First-principles data

According to r2SCAN+U, Li₂VBr₂Cl₂ (Cmmm, orthorhombic) has a net magnetic moment μ of 0.00 μ_B/atom.

According to DFT (r2SCAN), Ca₃AgAu₃ (Imm2, orthorhombic) has an interband imaginary permittivity ε″ at 3 eV of 6.5 and an interband imaginary permittivity ε″ at 5 eV of 4.5.

According to r2SCAN+rVV10, PaHTeI (R3m, rhombohedral) has a site-resolved magnetic moment (Pa) of 0.78 Bohr magnetons and a site-resolved magnetic moment (Te) of -0.05 Bohr magnetons.

According to DFT (r2SCAN), Y₆Pt₂C (P2₁/c, monoclinic) has an average QTAIM atomic volume of Y of 19.9 Å^3, an average QTAIM atomic volume of Pt of 41.8 Å^3 and an average QTAIM atomic volume of C of 19.6 Å^3.

According to r2SCAN+rVV10, Rb₅AuH₄ (C2/m, monoclinic) has a cell volume per atom of 29.3 Å^3/atom.

According to DFT (r2SCAN), ScAlGe₂ (P4/mmm, tetragonal) has a real part of the dielectric constant at a wavelength of 633 nm of -17 and an imaginary part of the dielectric function at 633 nm of 23.

At the r2SCAN+rVV10 shifted to the HSE06 gap level, SrCdIn2Cl6 (P4mm) shows a direct-transition absorption onset at α = 1 × 10⁴ cm⁻¹ of 4.57 eV, a theoretical absorption onset energy minus bandgap of 0.44 eV, a direct-transition absorption onset at α = 10 × 10⁴ cm⁻¹ of 4.89 eV, a direct-transition absorption coefficient α(589 nm) of 0.00 per μm and an ideal PCE at 0.5 μm absorber thickness (direct transitions only) of 0.0 %.

According to r2SCAN+U, NaSrCrF₆ (P2₁/c, monoclinic) has a site-resolved magnetic moment (Cr) of 2.38 Bohr magnetons.

At the DFT (r2SCAN) level, BaEuCu₂Te₂F₂ (P4mm, tetragonal) shows an electron effective mass in the ab plane of 0.27 m_e and an electron effective mass along the c axis of 1.5 m_e.

At the DFT (r2SCAN) level, La₈Sn₂Ge (C2/m, monoclinic) shows a magnetic polarization J of 0.034 T and a spin polarisation at the Fermi level of 11 %.

According to r2SCAN+rVV10, InIBr (C2) has a density-of-states mass of conduction electrons of 6.5 m_e, an effective conduction band density of states (300 K) of 4.2e+20 cm⁻³, an energy distance from the lowest conduction band to the next of 0.95 eV, a hole effective mass of 0.62 m_e, a valence-band density-of-states effective mass of 0.63 m_e and a VB effective density of states at room temperature of 1.2e+19 cm⁻³.

At the r2SCAN+rVV10 level, La₂Mg₂Sb₃ (C2/m, monoclinic) shows a net magnetic moment μ of 0.05 μ_B/atom.